Cs₃BAs₂ (space group No. 15) by r²SCAN -> atomic volume 39.9 Å³/atom
MgIr2Sn2 (space group Pmmn) by r2SCAN+SOC -> average DOS within approximately ±0.4 eV of the Fermi level 0.379 states/eV per atom
Mn5NiS8 (space group I-4m2), Ti substituting for Mn (6-fold site), 1 in 10 by optB88-vdW -> average DOS within approximately ±0.4 eV of the Fermi level 0.542 states/eV per atom, spin polarisation of the electronic states near the Fermi level -43.27 %, net magnetic moment of the simulation cell (spin only) 7.026 μ_B, largest local spin magnetic moment μ_spin 3.537 μ_B
RuCoCr₆ (space group No. 200) by r²SCAN -> density 8.491 g/cc, nearest-neighbor distance averaged over all atoms 2.205 Å, mean interatomic distance between ruthenium and its 12 nearest neighbouring atoms 2.563 Å, mean interatomic distance between cobalt and its 12 nearest neighbouring atoms 2.491 Å
ScCo4Al (space group F-43m), Ni substituting for Co, 1 in 16 by PBEsol+DMFT -> largest lasting magnetic moment of any d shell in the paramagnetic regime 0.420 μ_B, maximum equal-time d-shell moment 1.478 μ_B
Au₂Pt₇Sr₃ (space group No. 12), Cd substitutional on Au, 1 of 6 replaced by BEEF-vdW (remark: doubtful: it includes the strain energy of another functional's geometry) -> substitution energy -0.08 eV
CrTa₅ (110) (space group No. 12), t_film = 9.1 Å by r²SCAN -> nearest-neighbor distance averaged over all atoms 2.608 Å, vertical distance between the film's topmost and bottommost nuclei 7.824 Å, minimum nearest-neighbour distance 2.472 Å
TiSiNbGe₃ (100) (space group No. 5), t_film = 8.6 Å by r2SCAN+SOC -> E_vac − EF 4.38 eV
GaInCu₂O₄ (space group No. 44), P substitutional on O (site 4 of 4), 1 of 16 replaced by r2SCAN+rVV10 (remark: doubtful: it includes the strain energy of another functional's geometry) -> substitution energy 5.36 eV
WNbS₃Se, neutral antisite Se on the S sublattice (site 2 of 3) in a sheet, 36-site supercell, all Δμ = 0 relative to the elemental phases by rMS-RPBEl (remark: doubtful: it includes the strain energy of another functional's geometry) -> E_f 0.31 eV
laurionite-type BaHOCl, neutral vacancy on the Cl sublattice, periodic cell with 32 atoms by HSE -> calculated maximum gap around the Fermi energy 4.513 eV, calculated HOMO-LUMO gap 1.060 eV, net magnetic moment of the simulation cell (spin only) 1 μ_B, largest local spin magnetic moment μ_spin 0.024 μ_B
anatase-type zirconia (110), t_film = 4.2 Å by GGA-PBEsol -> valence band maximum below the vacuum level 5.30 eV
Al₃Rh₂Fe (110) (space group No. 123), t_film = 8.3 Å by HISS -> calculated VBM–CBM gap 0.00 eV
ZnCu₂Sc₂ (100) (space group No. 127), t_film = 7.0 Å by GGA-PBEsol -> surface formation energy 1.57 J m⁻²
Ti5Sn3 (space group P63/mcm), Lu substituting for Sn, 1 in 12 by GGA-PBEsol -> substitution energy 2.63 eV
AgPd (112̄0) (space group No. 187), t_film = 4.2 Å by optB88-vdW -> E_vac − EF 4.81 eV
BaMgAsF (space group P4/nmm), (100) surface, 10.9 Å film by N12-SX -> valence band maximum below the vacuum level 3.89 eV
yttrium pyrogermanate (space group No. 12) by LDA -> calculated VBM–CBM gap 3.97 eV
ferric arsenate (100) (space group No. 31), t_film = 5.8 Å by HSE (remark: not the ground state) -> largest local spin magnetic moment μ_spin 4.209 μ_B
Al₄RhY₂Ge₂ (space group No. 139) by GGA-PBEsol -> formation energy -0.80 eV per atom
Ti8Al (space group I4/mmm), (001) surface, 3.9 Å film by EAM (force field) -> surface formation energy 1.35 J m⁻²
Al₂Ni₂Sc (100) (space group No. 129), t_film = 5.7 Å by HSE12s -> calculated VBM–CBM gap 0.00 eV
rock-salt cadmium selenide, Si substitutional on Se, 1 of 16 replaced by r²SCAN (remark: doubtful: it includes the strain energy of another functional's geometry) -> substitution energy 3.92 eV
TiHfGe₄ (space group No. 12) by GGA-PBEsol -> average DOS within approximately ±0.4 eV of the Fermi level 0.605 states/eV per atom